Within HISS, the C interstitial near the SiO₂/4H-SiC(11̄00) interface (0.9 Å into the 4H-SiC from interface 1, bonded to 3 C at charge +2, bonded to 3 C + 1 Si at charge -4) (remark: one site in one model; shallow levels aren't counted; includes a wider rearrangement of the stack; the defect moves or rebonds away from this site) is found to have a q(EF = E_VBM), 4H-SiC of 2 e and an equilibrium charge state at EF = EC in 4H-SiC of -4 e.